With LDA, we obtain for orthorhombic Re₂MoB₆ (Cmcm) a reflectance at a wavelength of 58.4 nm from time-dependent density functional theory of 42.8 %, a reflectance at a wavelength of 30.4 nm from time-dependent density functional theory of 0.80 %, a TDDFT absorption depth at 58.4 nm of 5.7 nm and a TDDFT absorption depth at 30.4 nm of 22.5 nm.
With r2SCAN, we obtain for orthorhombic Ir₂W₅B₁₄ (Cmcm) a reflectance at a wavelength of 58.4 nm from time-dependent density functional theory of 45.8 %, a reflectance at a wavelength of 30.4 nm from time-dependent density functional theory of 0.83 %, a TDDFT absorption depth at 58.4 nm of 5.7 nm and a TDDFT absorption depth at 30.4 nm of 20.3 nm.
With r2SCAN, we obtain for tetragonal LiSiBS₄ (I4̄) a reflectance at a wavelength of 58.4 nm from time-dependent density functional theory of 13.6 %, a reflectance at a wavelength of 30.4 nm from time-dependent density functional theory of 0.28 %, a TDDFT absorption depth at 58.4 nm of 15.6 nm and a TDDFT absorption depth at 30.4 nm of 237.4 nm.